DFT results

YOI on HfNI by r²SCAN+rVV10 with HSE06 band edges -> electron barrier from the lower sheet into the upper 1.44 eV